Computed values

According to r2SCAN, over all directions, Na2BaAgCd2P3 (C222_1, #20) has a conduction-band effective mass of 0.11 m₀. At the HSE06 with spin-orbit coupling where it matters level, AgPbF3 (Pnma) (carriers: both) shows a conduction-band effective mass of 0.72 m₀.